First-principles data

With harmonic transition-state theory on optB88-vdW//rev-vdW-DF2, we obtain for the reaction CH2C(C)O* → CH2CO* + C* on Ru(10-15) (remark: the same calculation in rev-vdW-DF2 missed its lab check on barriers) a log10(k1/s⁻¹), forward step, T = 200 °C of -1.5, a log10(k1/s⁻¹), forward step, T = 300 °C of 1.2, a log10(k1/s⁻¹), forward step, T = 400 °C of 3.1 and a log10(k_rev/s⁻¹) at 300 °C, per site at unit coverages of 6.1.